First-principles data

We ran SevenNet-0 (machine-learned potential) on GeO6Si2 [No. 8] and found that its Debye temperature derived from elastic moduli is 799.9 K.
We ran PBEsol on VMnCoSi [F-43m] and found that its Debye temperature derived from elastic moduli is 539.7 K.